First-principles data

PbHgSe2 (space group I-42d), on the lattice of CdHgSe2 | B1WC | calculated minimum vertical band gap 1.795 eV
PtAu2Cu4 (space group Cmmm) | MACE-MPA-0 (machine-learned potential) | atomic volume 14.8 Å³ per atom
SrAu3Pb (space group P4/nmm) | SevenNet-0 (machine-learned potential) | elastic modulus C11 49.44 GPa | elastic modulus C12 50.50 GPa | elastic modulus C13 55.86 GPa | elastic modulus C33 90.68 GPa | elastic modulus C44 4.42 GPa
Sc3Hf2N4 (space group R-3m) | AM05 | electronic density of states near the Fermi level (within about 0.2 eV) 0.327 states/eV per atom